DFT results

CsCeSnS4 [No. 11] by r2SCAN+rVV10 shifted to the HSE06 gap → static refractive index n(0) 2.04, ε_∞ 4.16, optical constant n at 589 nm 2.09, zero-frequency electronic birefringence Δn(0) 0.078, optical birefringence at 589 nm 0.090, Abbe's number 28
C2H10Cl2N2Pt [No. 128] by r2SCAN+rVV10 → EFG V_zz (Cl) 18.9 ×10²¹ V/m², η of the EFG at Cl 0.26, Cl quadrupolar coupling magnitude 37.4 MHz, highest nuclear quadrupole resonance frequency of chlorine 18.9 MHz
Ti2MnCoRh2Ga2 [No. 115] by r²SCAN → (ρλ)_max (worst transport axis) 26.7 ×10⁻¹⁶ Ω m², current spin polarisation P 46 %
Co3(PO4)4 [No. 14] by r2SCAN+U → calculated min. direct gap 0.28 eV